Compound	Symmetry	System	Theory	Remark	Result
CdCl5K2Li	Cmc21, no. 36	-	r2SCAN+rVV10	-	rms displacement of K along the a axis at 298 K 0.143 Å; rms displacement of K along the b axis at 298 K 0.169 Å; u_rms of K along c at 298 K 0.188 Å; rms displacement of Li along the a axis at 298 K 0.160 Å; rms displacement of Li along the b axis at 298 K 0.197 Å; u_rms of Li along c at 298 K 0.183 Å
Mg2Sb2Yb	P-3m1, no. 164	electron carriers	r2SCAN with spin–orbit coupling	The undoped crystal's own electrons and holes change the coefficient by 10 μV/K or more up to 10²⁰ per cm³ at 300 K, up to 10²⁰ at 600 K and up to 10²¹ at 900 K, and the second set's often at heavier doping and lower temperature too. Those values hang on the overlap, and on giving electrons and holes the same relaxation time. r2SCAN can close a real gap. HSE06 gives these bands a gap of 0.65 eV	thermopower S with 1e+18 carriers/cm³ at 600 K -76 uV/K; thermopower S with 1e+19 carriers/cm³ at 600 K -76 uV/K; thermopower S with 1e+20 carriers/cm³ at 600 K -75 uV/K; thermopower S with 1e+21 carriers/cm³ at 600 K -59 uV/K
Li3FeN2 (lithium nitridoferrate(III))	Ibam, no. 72	-	r2SCAN	without LO-TO splitting	highest phonon wavenumber at q = 0 (without LO–TO splitting) 661 cm-1
Ca2F6Pd	Cmce, no. 64	evaluated at temperature T = 600 K	r2SCAN	-	frequency below which phonons contribute 50% of κL 62 cm-1; frequency below which phonons contribute 90% of κL 212 cm-1
ordered KTe0.5S1.5	P21/c, no. 14	evaluated at temperature T = 300 K	r2SCAN+rVV10	-	κL 0.80 W/m-K; isotopically pure κph 0.80 W/m-K; lattice thermal conductivity of a polycrystal with 100 nm grains 0.69 W/m-K; phononic thermal diffusivity 0.63 mm²/s; CV 1.26 MJ/(m³ K); heat-capacity-weighted mean anharmonic linewidth relative to frequency (%) 4.5
B3Cd5ClO9	Cm, no. 8	-	HSE06	-	electronic contribution to the dielectric constant 3.40; n 1.84; birefringence 0.079; reflectance in the transparent region below the gap 0.088; clamped-ion polarisability 24.1 Å³ per formula unit
Bi2CaO6Ti	R3, no. 146	-	r2SCAN	-	static εr 35.0
η-Ta2N3	Pnma	-	r2SCAN with spin–orbit coupling	The undoped crystal's own electrons and holes change the coefficient by 10 μV/K or more up to 10²¹ per cm³ at 300 K, up to 10²¹ at 600 K and up to 10²¹ at 900 K, and the second set's often at heavier doping and lower temperature too. Those values hang on the overlap, and on giving electrons and holes the same relaxation time. r2SCAN can close a real gap. HSE06 gives these bands no gap	Seebeck coefficient along c at zero doping and T = 300 K 14 uV/K; Seebeck coefficient along c at zero doping and T = 600 K 34 uV/K; Seebeck coefficient along c at zero doping and T = 900 K 53 uV/K
CoMnO6Te	P42nm, no. 102	evaluated at temperature T = 600 K	r2SCAN+U	-	κL 10 W/m-K; isotopically pure κph 10 W/m-K; lattice thermal conductivity of a polycrystal with 100 nm grains 7.1 W/m-K; phononic thermal diffusivity 2.8 mm²/s; CV 3.64 MJ/(m³ K); heat-capacity-weighted mean anharmonic linewidth relative to frequency (%) 1.9
MgMn5O8	I-4m2, no. 119	-	r2SCAN+U and HSE06	-	electronic contribution to the dielectric constant 4.41; ionic dielectric constant ε_ion 6.11; n 2.10; birefringence 0.268; reflectance in the transparent region below the gap 0.126; clamped-ion polarisability 19.8 Å³ per formula unit
CaLa2FeO6	C2/m	-	HSE06	-	electronic contribution to the dielectric constant 4.91; n 2.21; birefringence 0.173; reflectance in the transparent region below the gap 0.143; clamped-ion polarisability 18.1 Å³ per formula unit
AlCa3N3	Cmce, no. 64	evaluated at temperature T = 300 K	r2SCAN	-	median free path ℓ of the phonons that carry heat 30 nm; median group velocity of heat-carrying phonons 3.8 km/s; median phonon lifetime (heat-carrying modes) 7.3 ps